{"formula": "TiV4Si3(1 0 1) surface", "sg": "I4/mcm", "case": "thickness t = 6.3 Å", "xc": "DFT (r2SCAN)", "remark": "doubtful: it includes the strain energy of another functional's geometry", "surface energy per unit area [J/m2]": 2.2}
{"formula": "cubic AlSb(1 1 0) surface", "case": "thickness t = 8.7 Å", "xc": "DFT (r2SCAN)", "surface energy per unit area [J/m2]": 0.6}
{"formula": "Ge5Si2C(11-20) surface", "sg": "P3m1", "case": "thickness t = 9.4 Å", "xc": "DFT-LDA", "remark": "doubtful: it includes the strain energy of another functional's geometry", "surface energy per unit area [J/m2]": 0.6}
{"formula": "AgCuAs2S2(1 0 0) surface", "sg": "Pmn21", "case": "thickness t = 7.8 Å", "xc": "PET-OMat-S (machine-learned potential)", "surface energy per unit area [J/m2]": 0.3}
{"formula": "defect stannite ZnIn2Se4", "sg": "I-42m", "case": "(101) surface, 10.5 Å film", "xc": "PBE+D3(BJ)", "remark": "doubtful: it includes the strain energy of another functional's geometry", "surface energy per unit area [J/m2]": 0.6}
{"formula": "rutile TiO2", "sg": "P42/mnm", "case": "(100) surface, 6.9 Å film", "measured": "TiO2 (rutile, P42/mnm): mean surface energy = 2.2 J/m² (calorimetry)", "xc": "PET-OMat-S (machine-learned potential)", "surface energy per unit area [J/m2]": 0.7}
{"formula": "delta′-Ti2N(1 1 0) surface", "sg": "I41/amd", "case": "thickness t = 4.4 Å", "xc": "DFT (PBEsol)", "surface energy per unit area [J/m2]": 3.0}
{"formula": "AuCuSb2", "sg": "P-3m1", "case": "(10-10) surface, 7.4 Å film", "xc": "DFT (PBEsol)", "surface energy per unit area [J/m2]": 0.5}